DFT results

At the r2SCAN+rVV10 level, polar o-Hf0.5Zr0.5O2 with 6.25% of the cations replaced by Ca and 3.12% of the O sites left vacant as compensation ((111) epitaxial film, 0% biaxial strain, alloy modeled by one Hf15Zr15Ca2O62 SQS) shows a mean anion polar displacement (fluorite reference) of 0.263 Å.